First-principles data

* the reaction Mo(acac)* + O* → Mo(CH3C(O)CC(CH3)O)* + OH* on Mo(110), acac: acetylacetonate: optB88-vdW//rev-vdW-DF2 (remark: this method puts whole depositions too far uphill) ΔE<sub>rxn</sub> (species adsorbed separately) 0.74 eV
* bare Cu(111), reaction MoCp2H2 → MoH(C5H5)2* + H* (MoCp2H2 = bis(cyclopentadienyl)dihydridomolybdenum), 0.88 nm² cell: optB88-vdW//r²SCAN+rVV10 (remark: not checked against measurements) E(adsorbed products) − E(separated reactants) -0.74 eV
* amorphous SiO<sub>2</sub> surface with an OH density of 4.1 nm⁻², reaction O-H* + Ta(NMe2)5 → O-Ta(NMe2)4* + HNMe2 (Ta(NMe2)5 = pentakis(dimethylamido)tantalum) at a full inhibitor layer of bis(dimethylamino)dimethylsilane (bound by SiMe2(NMe2)2 + H* → SiC4H12N* + C2H7N; 2.1 per nm²), 1.45 nm² supercell: ωB97M-V//r²SCAN+rVV10 (remark: not checked against measurements; one patch of a glass that a learned potential made; the slab has a lower form) E(adsorbed products) − E(separated reactants) -0.33 eV, energy of the separated products relative to the separated reactants 0.39 eV
* Nb(CH<sub>3</sub>)<sub>3</sub>Cl* → Nb(CH<sub>3</sub>)<sub>2</sub>Cl* + CH<sub>3</sub>* on Si-terminated NbSi<sub>2</sub>(10-12): optB88-vdW//rev-vdW-DF2 (remark: this method puts whole depositions too far uphill; the surface itself rearranges) ΔE<sub>rxn</sub> (species adsorbed separately) -1.40 eV
* reaction Cu(cyclo[CCH2CH2CHCHCH2CH2CH])(hfac)* → Cu(hfac)* + cyclo[CCH2CH2CHCHCH2CH2CH]* on Al-terminated θ-CuAl2(001), hfac: hexafluoroacetylacetonate: optB88-vdW//rev-vdW-DF2 (remark: this method puts whole depositions too far uphill; the surface itself rearranges) ΔE<sub>rxn</sub> (species adsorbed separately) -0.49 eV
* amorphous HfO<sub>2</sub> surface with an OH density of 6.7 nm⁻², reaction [C5H7O2]* + HfI4 → I* + [C5H7O2]HfI3* at a full inhibitor layer of acetylacetone (enol) (bound by Hacac + OH* → C5H7O2* + H2O; 3.3 per nm²), less one molecule per cell,, 1.19 nm² supercell: r²SCAN+rVV10 (remark: not checked against measurements; one patch of a glass that a learned potential made) E(adsorbed products) − E(separated reactants) 0.02 eV
* AlN(10-10), with one OH on each top Al and one H on each top N, etch step *Al + *OH + HBr(g) → *Al-Br + H2O(g) (HBr turning OH into H2O), 0.93 nm² cell: r²SCAN+rVV10 (remark: not checked against measurements; the surface is metastable, as it has a lower form) energy of the separated products relative to the separated reactants -0.16 eV, reaction energy before product desorption (relative to isolated reactants) -0.71 eV, energy required to desorb the volatile reaction product 0.54 eV
* elementary step CH<sub>3</sub>N(C)CH<sub>2</sub>CO* + * → CH<sub>3</sub>N(C)CH<sub>2</sub>* + CO* on Ni(111): r²SCAN+rVV10//rev-vdW-DF2 (remark: not checked against measurements) ΔE<sub>rxn</sub> (species adsorbed separately) -0.27 eV
* organosilicate glass (SiCOH) with one methyl group to each Si (modelled as Si22C22O33H66), reaction Si-CH3 + HF → Si-F + CH4 of one molecule with one Si-CH3 bond, at one 1.85 Å bond picked for a low product, with the attacked Si bonded to 3 O and 1 C, and the leaving C to 3 H and 1 Si at angles of 110°, 110° and 113° to the bond: r²SCAN on r²SCAN+rVV10 geometries (remark: the same calculation in r2SCAN+rVV10 missed its lab check on reaction energies; the glass is a bond-switching model) reaction energy E<sub>rxn</sub> (w.r.t. the isolated molecule and bare glass, by-product outgassed, negative if downhill) -1.86 eV
* reaction TiCp2* → Ti(Cp)* + (Cp)* on Si-terminated C54-TiSi2(111): r²SCAN+rVV10//rev-vdW-DF2 (remark: this method puts whole depositions too far uphill; the surface itself rearranges) ΔE<sub>rxn</sub> (species adsorbed separately) -0.59 eV
* the reaction CHCCH* → CHC* + CH* on Ru(10-11): r²SCAN+rVV10//rev-vdW-DF2 (remark: not checked against measurements) ΔE<sub>rxn</sub> (species adsorbed separately) -0.88 eV
* reaction Ir(EtCp)(chd)* + O* → Ir(EtCp)* + cyclo[CH(O)CHCH2CH2CHCH]* on Ir(211), chd: 1,3-cyclohexadiene: r²SCAN+rVV10//rev-vdW-DF2 (remark: this method puts whole depositions too far uphill) ΔE<sub>rxn</sub> (species adsorbed separately) -0.04 eV
* amorphous Al<sub>2</sub>O<sub>3</sub> surface with an OH density of 7.2 nm⁻², reaction [C2H5O]* + Ru(EtCp)2 → EtCp* + [C2H5O]Ru(EtCp) (Ru(EtCp)2 = bis(ethylcyclopentadienyl)ruthenium) at a full inhibitor layer of ethanol (bound by EtOH + OH* → C2H5O* + H2O; 5.4 per nm²), less one molecule per cell,, 1.11 nm² supercell: r²SCAN+rVV10 (remark: not checked against measurements; one patch of a glass that a learned potential made; the slab has a lower form) energy of the separated products relative to the separated reactants 3.75 eV
* H-terminated Si(110) except at the reaction site, reaction SiH2Cl* → SiH* + HCl(g) (elimination from an adsorbed fragment; the group's Cl leaves with one of its own H atoms) at two bonded surface atoms (Si-SiH2Cl and Si-H), 1.25 nm² surface cell: r²SCAN+rVV10 (remark: not checked against measurements) reaction energy including product desorption 3.03 eV, reaction energy to the adsorbed products, before desorption 2.73 eV, energy needed to release the adsorbed product into the gas phase 0.30 eV
* SiHCH2CHCH2* ⟶ SiCH2CHCH2* + H* at the Si-terminated (011) facet of RhSi (MnP structure type, lattice constants b < a < c): r²SCAN+rVV10//rev-vdW-DF2 (remark: not checked against measurements) ΔE<sub>rxn</sub> (species adsorbed separately) 0.11 eV
* SiHBr<sub>3</sub>* → SiHBr<sub>2</sub>* + Br* on the Si-terminated tetragonal MoSi<sub>2</sub>(112) surface: r²SCAN+rVV10//rev-vdW-DF2 (remark: not checked against measurements) ΔE<sub>rxn</sub> (species adsorbed separately) -1.55 eV
* *BH<sub>2</sub>Cl → *BHCl + *H over Rh(211): r²SCAN+rVV10//rev-vdW-DF2 (remark: not checked against measurements; the slab's lower magnetic state isn't used) ΔE<sub>rxn</sub> (species adsorbed separately) -0.44 eV
* SiFI3(a) → SiI3(a) + F(a) on CoSi(100)-Co/Si: RPBE//rev-vdW-DF2 (remark: not checked against measurements) ΔE<sub>rxn</sub> (species adsorbed separately) -0.04 eV
* the reaction ZnF* → Zn* + F* on W(110): optB88-vdW//rev-vdW-DF2 (remark: this method puts whole depositions too far uphill) ΔE<sub>rxn</sub> (species adsorbed separately) -0.25 eV
* reaction Ta((CH3)3CN)(N(CH3)2)3* → Ta(N(CH3)2)3* + (CH3)3CN* on Al-terminated Al3Ta(110): optB88-vdW//rev-vdW-DF2 (remark: this method puts whole depositions too far uphill) ΔE<sub>rxn</sub> (species adsorbed separately) -0.12 eV
* CH3CNC(CH3)NC(CH2)CH2* ⟶ CH2C(CH2)NC(CH3)NCCH2* + H* at the Ni-terminated (100) facet of δ-phase Ni2Si (lattice constants b < a < c): RPBE//rev-vdW-DF2 (remark: not checked against measurements) ΔE<sub>rxn</sub> (species adsorbed separately) 0.36 eV
* HCN* dissociation to CH* + N* on the Al<sub>3</sub>Sc(111) surface exposing both Al and Sc: RPBE//rev-vdW-DF2 (remark: not checked against measurements) ΔE<sub>rxn</sub> (species adsorbed separately) -0.47 eV
* the reaction CH3C* → CH2C* + H* on Ru/Si-terminated CsCl-type RuSi(110): r²SCAN+rVV10//rev-vdW-DF2 (remark: not checked against measurements) ΔE<sub>rxn</sub> (species adsorbed separately) 0.00 eV
* bare platinum(111), reaction Ru(tmm)(CO)3 → Ru(tmm)(CO)2* + CO* (Ru(tmm)(CO)3 = tricarbonyl(trimethylenemethane)ruthenium) at a full inhibitor layer of acetylacetone (enol) (bound by Hacac → C5H7O2* + ½ H2; 2.4 per nm²), 1.67 nm² supercell: r²SCAN+rVV10 (remark: not checked against measurements) E(adsorbed products) − E(separated reactants) -0.82 eV
* the reaction AlFI2* → AlI2* + F* on Al/Ir-terminated IrAl(110): optB88-vdW//rev-vdW-DF2 (remark: this method puts whole depositions too far uphill) ΔE<sub>rxn</sub> (species adsorbed separately) 1.27 eV
* amorphous TiO<sub>2</sub> surface with an OH density of 4.1 nm⁻², reaction [C6H6N]* + Ru(tmm)(CO)3 → [C6H6N]Ru(tmm)(CO)2* + CO (Ru(tmm)(CO)3 = tricarbonyl(trimethylenemethane)ruthenium) at a full inhibitor layer of aniline (bound by aniline + OH* → C6H6N* + H2O; 2.7 per nm²), 1.46 nm² supercell: HSE06-D3(BJ)//r²SCAN+rVV10 (remark: not checked against measurements; one patch of a glass that a learned potential made; the separated products may be too high) energy of the separated products relative to the separated reactants 0.20 eV
* amorphous CaMgSi<sub>2</sub>O<sub>6</sub> network, reaction Si-O + H2O → Si-OH + H-O of one molecule with one Si-O bond, at a representative 1.62 Å Si–O bond, with the attacked Si coordinated by 4 O, and the leaving O by 1 Si and 2 Ca at 94° and 108° to that bond: rev-vdW-DF2 on r²SCAN+rVV10 geometries (remark: the same calculation in r2SCAN+rVV10 missed its lab check on reaction energies; a learned potential made the glass; other bonds change too; the search is unsure in glasses with a metal) overall reaction energy from the free gas molecule and guest-free glass to the product (negative if downhill) 0.27 eV
* clean (100)-oriented TiN surface, reaction aniline → C6H6N* + H* (by C-H scission, on the surface's metal atoms), 1.16 nm² supercell: rev-vdW-DF2//r²SCAN+rVV10 (remark: not checked against measurements) energy change from isolated reactants to adsorbed products, surface annealed -0.16 eV
* 4H-SiC(0001), with one OH on each top Si atom, reaction O-H* + Hf(NMe2)4 → O-Hf(NMe2)3* + HNMe2 (with further changes of bonds; Hf(NMe2)4 = tetrakis(dimethylamido)hafnium), 0.98 nm² cell: ωB97M-V//r²SCAN+rVV10 (remark: not checked against measurements; includes a surface proton's move; on the hexagonally stacked one of this polytype's two terraces; other bonds change too) E(adsorbed products) − E(separated reactants) -1.53 eV, energy of the separated products relative to the separated reactants -1.34 eV, energy cost of desorbing the volatile by-product 0.19 eV
* conversion of PtCl2(CO)2* + SiI3* into PtCl(CO)2* + SiClI3* on the Si-terminated PtSi(011) slab (bulk cell with b < a < c): r²SCAN+rVV10//rev-vdW-DF2 (remark: this method puts whole depositions too far uphill; a pose with a barely broken bond is lower; a bond is so stretched that an adsorbate may be little more than its pieces) ΔE<sub>rxn</sub> (species adsorbed separately) 0.37 eV
* porous OSG (SiCOH) network of composition Si<sub>27</sub>C<sub>18</sub>O<sub>45</sub>H<sub>54</sub> with three Si atoms for every two methyl groups, reaction Si-O + HBr → Si-Br + H-O of one molecule with one Si-O bond, for one representative 1.61 Å Si–O bond, attacked Si coordinated by 4 O, leaving O by 2 Si, Si–O–Si angle 143°: r²SCAN+rVV10 (remark: this method missed its lab check on reaction energies; the glass is a bond-switching model) overall reaction energy from the free gas molecule and guest-free glass to the product (negative if downhill) 0.43 eV
* decomposition of adsorbed Al(acac)I2 to adsorbed Al(acac)I plus one I adatom on the Al/Co termination of CoAl(110), acac: acetylacetonate: rev-vdW-DF2 (remark: this method puts whole depositions too far uphill; an adsorbate has partly split; a pose with a barely broken bond is lower) ΔE<sub>rxn</sub> (species adsorbed separately) 0.06 eV